Computed values

We ran rev-vdW-DF2 on Sn_2 cluster on Si(111):H with each top-layer Si atom bonded to one H (lowest form found, unreacted with the surface) (remark: the same calculation in r2SCAN+rVV10 missed its lab check; rests on an intact structure that is metastable against reacting with the surface) and found that its binding energy per atom against isolated adatoms (positive if bound) is 0.89 eV and its energy to detach one atom as an isolated adatom is 1.77 eV.

We ran RPBE on an adsorbed manganese cluster of 5 atoms on the clean Ti-terminated TiN(111) surface (lowest form found, unreacted with the surface) (remark: the same calculation in r2SCAN+rVV10 missed its lab check; the program warned about an electronic state; the slab's magnetism may be an artefact) and found that its binding energy per atom against isolated adatoms (positive if bound) is 0.21 eV and its energy to detach one atom as an isolated adatom is 0.10 eV.

When In2 cluster adsorbed on monolayer MoS2 (lowest form found, unreacted with the surface) is calculated with rev-vdW-DF2 (remark: the same calculation in r2SCAN+rVV10 missed its lab check), the binding energy per atom against isolated adatoms (positive if bound) is 0.11 eV, the energy to detach one atom as an isolated adatom is 0.21 eV and the binding energy per atom against free atoms (positive if bound) is 1.40 eV.

We ran r2SCAN+rVV10 on a 2-atom ruthenium nucleus on the clean α-Al2O3(0001) surface (lowest form found, unreacted with the surface) (remark: this method missed its lab check; the flat form isn't level) and found that its binding energy per atom against isolated adatoms (positive if bound) is 1.20 eV, its energy to detach one atom as an isolated adatom is 2.40 eV, its energy per atom relative to the bulk metal is 3.63 eV and its binding energy per atom against free atoms (positive if bound) is 3.04 eV.

We ran RPBE on a 2-atom Rh cluster on a θ-TaN(0001) slab whose next N plane is replaced entirely by NH (lowest form found, unreacted with the surface) (remark: the same calculation in r2SCAN+rVV10 missed its lab check; rests on an intact structure that is metastable against reacting with the surface; an idealized termination) and found that its binding energy per atom against isolated adatoms (positive if bound) is 0.74 eV, its energy to detach one atom as an isolated adatom is 1.48 eV, its energy per atom relative to the bulk metal is 3.32 eV and its binding energy per atom against free atoms (positive if bound) is 1.66 eV.

We ran rev-vdW-DF2 on a 6-atom Ti cluster on α-cristobalite SiO2(101) with 4.9 single silanols per nm² (lowest form found, unreacted with the surface) (remark: the same calculation in r2SCAN+rVV10 missed its lab check; may include a change of the surface itself; rests on an intact structure that is metastable against reacting with the surface) and found that its binding energy per atom against isolated adatoms (positive if bound) is 2.20 eV, its energy per atom relative to the bulk metal is 1.95 eV, its binding energy per atom against free atoms (positive if bound) is 3.43 eV, its energy to split into adsorbed clusters of 4 and 2 atoms is 2.39 eV and its energy to split into adsorbed clusters of 3 and 3 atoms is 3.51 eV.